Compound	Symmetry	System	Method	Remark	Result
Ga7AlAs8	F-43m	Ir on Al's site, an ordered alloy	HSE06	spin-orbit coupling matters here, and is left out; less sure for a partly filled d or f shell; a lower state may be missing	trap level Et − Ev (+1/0) 0.62 eV; trap depth Ec − Et (+1/0) 0.87 eV; trap level Et − Ev (0/−1) 0.97 eV; trap depth Ec − Et (0/−1) 0.52 eV
ferroelectric LiNbO3	R3c	Ir on Li's site	HSE06	spin-orbit coupling matters here, and is left out; less sure for a partly filled d or f shell; the host's gap is unsure	trap level Et − Ev (+5/+4) 1.21 eV; trap depth Ec − Et (+5/+4) 3.92 eV; trap level Et − Ev (+4/+3) 1.81 eV; trap depth Ec − Et (+4/+3) 3.32 eV; trap level Et − Ev (+3/+2) 2.26 eV; trap depth Ec − Et (+3/+2) 2.87 eV